Crystal  Space group  Theory  Result
ReW2CN2  P4/mmm  r²SCAN  E_f 0.0 eV per atom
V2LaRb3O8  P-3m1  r²SCAN  V/N 19 A^3/atom